When a (11-20)-oriented surface of AlAsGaN (P3m1, no. 156) (5.3 Å film) is calculated with PET-OMat-S (machine-learned potential), the γ_surf is 0.30 J/m2.
When a (100)-oriented surface of AsGa₂P (C2/m, no. 12) (19.7 Å film) is calculated with MACE-MPA-0 (machine-learned potential), the γ_surf is 0.71 J/m2.